r²SCAN + transition-state theory predicts that interstitial H in non-crystalline In-Si oxide of metal ratio In:Si = 14:1 (152-atom model no. 4) (remark: a learned potential made the glass; not checked against measurements) has a ratio of the proton's diffusivity to the deuteron's (at 100 °C) of 5.2, a ratio of the proton's diffusivity to the deuteron's (at 200 °C) of 3.3, a ratio of the proton's diffusivity to the deuteron's (at 300 °C) of 2.5 and a ratio of the proton's diffusivity to the deuteron's (at 400 °C) of 2.1.
r²SCAN + transition-state theory gives interstitial H in amorphous In-Hf-Zn-O with an In:Hf:Zn atomic ratio of 3:1:2 (145-atom model no. 2) (remark: a learned potential made the glass; not checked against measurements) a ratio of the proton's diffusivity to the deuteron's (at 100 °C) of 1.6, a ratio of the proton's diffusivity to the deuteron's (at 200 °C) of 1.5, a ratio of the proton's diffusivity to the deuteron's (at 300 °C) of 1.4 and a ratio of the proton's diffusivity to the deuteron's (at 400 °C) of 1.4.
r²SCAN + transition-state theory predicts that interstitial H in amorphous In-Ga-Zn-O with an In:Ga:Zn atomic ratio of 5:1:6 (162-atom model no. 3) (remark: a learned potential made the glass; not checked against measurements) has a ratio of the proton's diffusivity to the deuteron's (at 100 °C) of 1.5, a ratio of the proton's diffusivity to the deuteron's (at 200 °C) of 1.4, a ratio of the proton's diffusivity to the deuteron's (at 300 °C) of 1.3 and a ratio of the proton's diffusivity to the deuteron's (at 400 °C) of 1.3.